An In atom occupying a Hf lattice site paired with a Nb atom occupying a Hf lattice site (InHf–NbHf) in baddeleyite-type HfO₂ (charge -1, spin 1/2, about C1 symmetry, nucleus: Hf with 7 O at 2.05 to 2.25 Å, 3.3 Å from the atom with the most spin) was studied in r2SCAN on HSE06 geometries, where its net spin within the atom's Voronoi cell equals 0.000 electrons. A Be atom occupying a Si lattice site paired with a N atom occupying a C lattice site (BeSi–NC) in 4H-SiC (space group #186) (4H polytype, charge 0, spin 1/2, on the hexagonal site of C and the hexagonal site of Si, about Cs symmetry, nucleus: C with 4 Si at 1.88 to 1.89 Å, 2.98 Å from the atom with the most spin) was studied in r2SCAN on HSE06 geometries, where its net spin within the atom's Voronoi cell equals 0.039 electrons.